Computed values

crystal  space group  system  functional  work function [eV]
HfAl intermetallic  -  (11-20)-oriented slab, about 8 Å thick, with Lu for the outermost Al  DFT-PBEsol  3.19
AgIn intermetallic  P-6m2, hexagonal  (11-20) surface, 6.5 Å film  DFT-PBE  4.07
titanium monosilicide  Cmmm, orthorhombic  (100) surface, 16.3 Å film  DFT-PBE  3.80
heazlewoodite (nickel subsulfide)  -  (0001) surface, 9.3 Å film  DFT-PBEsol  5.33